Calculated properties

[Ga(C$_5$H$_{10}$NO$_2$S)(H$_2$O)$_4$]²⁺ in aqueous solution, octahedral, singlet, ligand bound by 1 amine N and 1 carboxyl O; ligand, in any protonation state: L-methioninate / ωB97M-V/SMD//B3LYP-D4 with no outer waters / Ga–O(carboxyl) Wiberg bond index: 0.48 / Wiberg bond order of the Ga–N(amine) bond: 0.44 / WBI_min(Ga–OH2): 0.37 / greatest Ga–O$_w$ Wiberg index among the water ligands: 0.39